{"formula": "PaTa2B3O12", "sg": "No. 15", "xc": "DFT-r2SCAN", "bulk modulus [GPa]": 267}
{"formula": "PrFeOS2", "sg": "No. 57", "xc": "DFT-r2SCAN", "bulk modulus [GPa]": 85}
{"formula": "Rb3MoO4", "sg": "P21/c", "xc": "r2SCAN+U", "bulk modulus [GPa]": 29}
{"formula": "ZnBeS2", "sg": "No. 160", "xc": "r2SCAN+rVV10", "bulk modulus [GPa]": 88}
{"formula": "Mg4(NO3)(OH)5F2", "sg": "No. 1", "xc": "r2SCAN+rVV10", "bulk modulus [GPa]": 34}
{"formula": "LiGaTiSiO6", "sg": "No. 8", "xc": "DFT-PBEsol", "bulk modulus [GPa]": 172}
{"formula": "TiW3N6", "sg": "No. 193", "xc": "DFT-r2SCAN", "bulk modulus [GPa]": 239}
{"formula": "TlAlO2", "sg": "No. 155", "xc": "r2SCAN+rVV10", "bulk modulus [GPa]": 85}
{"formula": "CdGa3SiP5", "sg": "C2221", "xc": "DFT-r2SCAN", "bulk modulus [GPa]": 85}
{"formula": "ScInS2", "sg": "No. 166", "xc": "DFT-r2SCAN", "bulk modulus [GPa]": 53}
{"formula": "W3MoRe2C6", "sg": "P-6", "xc": "DFT-r2SCAN", "bulk modulus [GPa]": 410}
{"formula": "Ti4B2S3", "sg": "P-6m2", "xc": "DFT-r2SCAN", "bulk modulus [GPa]": 177}
{"formula": "Ni2FeO4", "sg": "Cmmm", "xc": "DFT-r2SCAN", "bulk modulus [GPa]": 156}
{"formula": "Ge2SbAs3", "sg": "No. 55", "xc": "r2SCAN+rVV10", "bulk modulus [GPa]": 28}
{"formula": "Li2CuVS4", "sg": "No. 111", "xc": "DFT-r2SCAN", "bulk modulus [GPa]": 19}
{"formula": "AgCuSiTe3", "sg": "No. 9", "xc": "DFT-r2SCAN", "bulk modulus [GPa]": 51}
{"formula": "SrSeO3", "sg": "No. 11", "xc": "r2SCAN+rVV10", "bulk modulus [GPa]": 63}
{"formula": "Ca7Si16O39", "sg": "No. 146", "xc": "DFT-r2SCAN", "bulk modulus [GPa]": 69}
{"formula": "Ag2MgTe2", "sg": "P-3m1", "xc": "r2SCAN+rVV10", "bulk modulus [GPa]": 56}
{"formula": "BiSnTe", "sg": "No. 164", "xc": "DFT-r2SCAN", "bulk modulus [GPa]": 42}
{"formula": "BaC3F", "sg": "No. 164", "xc": "DFT-r2SCAN", "bulk modulus [GPa]": 118}
{"formula": "Mg2TaN3", "sg": "Cmc21", "xc": "DFT-r2SCAN", "bulk modulus [GPa]": 130}
{"formula": "Mn2Fe3Ni3", "sg": "No. 25", "xc": "DFT-r2SCAN", "bulk modulus [GPa]": 161}
{"formula": "Ta3SiC", "sg": "No. 63", "xc": "DFT-r2SCAN", "bulk modulus [GPa]": 256}
{"formula": "NaBC", "sg": "No. 194", "xc": "DFT-r2SCAN", "bulk modulus [GPa]": 144}
{"formula": "Fe2Co", "sg": "No. 139", "xc": "DFT-r2SCAN", "bulk modulus [GPa]": 196}
{"formula": "LiGeAsO5", "sg": "No. 2", "xc": "DFT-r2SCAN", "bulk modulus [GPa]": 86}
{"formula": "Ba6IrAu", "sg": "No. 43", "xc": "DFT-r2SCAN", "bulk modulus [GPa]": 11}
{"formula": "LiSm2IrO6", "sg": "No. 14", "xc": "DFT-r2SCAN", "bulk modulus [GPa]": 132}
{"formula": "ScTaC2", "sg": "No. 166", "xc": "DFT-r2SCAN", "bulk modulus [GPa]": 244}
{"formula": "Co3Ni", "sg": "No. 194", "xc": "DFT-r2SCAN", "bulk modulus [GPa]": 228}
{"formula": "CaCoTi2O6", "sg": "R3", "xc": "r2SCAN+U", "bulk modulus [GPa]": 164}